First-principles data

We ran r2SCAN on the (20-1) surface of Y2MoCrSi2C (Cm) (ending in half a plane of Y over Cr and, on the other side, ending in half a plane of Y over C) and found that its mean E_surf is 2.14 J/m2 and its half the trace of the mean surface stress tensor (tensile positive) is 0.2 N/m.

We ran r2SCAN on the (213) surface plane of FeCe2BaS5 (I4/mcm) (terminated by BaFeS over Ce and, on the other side, terminated by S over BaFeS and CeS) and found that its mean E_surf is 0.72 J/m2 and its half the trace of the mean surface stress tensor (tensile positive) is 0.3 N/m.

When the (111) surface plane of PtSrGe (P213) (terminated by Pt over 3 Ge and, on the other side, terminated by Sr over Ge) is calculated with r2SCAN, the mean E_surf is 1.11 J/m2 and the half the trace of the mean surface stress tensor (tensile positive) is 0.3 N/m.

We ran r2SCAN on the (001) surface of GdCu2Sn2 (P4/nmm) (ending in Gd over Sn and, on the other side, ending in Cu over 2 Sn) and found that its mean E_surf is 0.99 J/m2 and its half the trace of the mean surface stress tensor (tensile positive) is -0.2 N/m.

We ran r2SCAN on the (110) surface plane of NiSi64 (P-43m) (terminated by NiSi16 over 16 Si and, on the other side, terminated by 16 Si over 16 Si and 16 Si) and found that its mean E_surf is 1.64 J/m2 and its half the trace of the mean surface stress tensor (tensile positive) is 0.7 N/m.

We ran r2SCAN on the (001) surface plane of Al6Tc (Cmcm) (terminated by 2 Al over Al and, on the other side, terminated by Al over TcAl2) and found that its mean E_surf is 1.53 J/m2 and its half the trace of the mean surface stress tensor (tensile positive) is 1.0 N/m.

When the (10-10) surface plane of ZnEuGe (P63/mmc) (terminated by 2 Eu over ZnGe and, on the other side, terminated by ZnGe over ZnGe) is calculated with r2SCAN, the mean E_surf is 1.26 J/m2 and the half the trace of the mean surface stress tensor (tensile positive) is 0.7 N/m.

We ran r2SCAN on the (010) surface of ZrNb5 (Cmmm) (ending in 2 Nb over 2 Nb and, on the other side, ending in ZrNb over 2 Nb) and found that its mean E_surf is 1.98 J/m2 and its half the trace of the mean surface stress tensor (tensile positive) is 1.5 N/m.